Calculated properties

| formula | space group | case | theory | remark | calculated band gap [eV] | expt. |
|---|---|---|---|---|---|---|
| NaAu3ZrTe4 | P-42m | -2.4% biaxial strain in the (100) plane | HSE06 | - | 1.42 | - |
| CdSn3Se4 | R-3m | - | HSE06 | - | 0.15 | - |
| K2S3 | Cmc21 | +2.4% uniaxial strain along [100], other dimensions held | HSE06 | - | 2.25 | - |
| In3BP4 | Imm2 | - | HSE06 | doubtful | 0.29 | - |
| half-Heusler NiMnSb | - | under biaxial strain of +2.25% in the (001) plane | WC | - | 0.00 | unstrained NiMnSb (C1_b half-Heusler, F-43m): band gap = 0 eV (metallic, no gap) |
| Mn7Ni3 | C2/m | - | HSE06 | not the ground state | 0.00 | - |
| distrontium silicate | I4/mmm | - | TASK | - | 6.00 | - |
| PdAgZnAl | F-43m | - | HSE06 | - | 0.00 | - |